GGA-PBE gives TaNbCo4 (F-43m) (spins alternating (001) planes) (remark: doubtful: it includes the strain energy of another functional's geometry) an energy relative to the ferromagnetically initialized state of 1.03 meV per Co atom.
GGA-PBEsol predicts that Co3 Pd1 (Imm2) (without spin polarization) has an energy relative to the ferromagnetically initialized state of 308.9 meV per Co atom.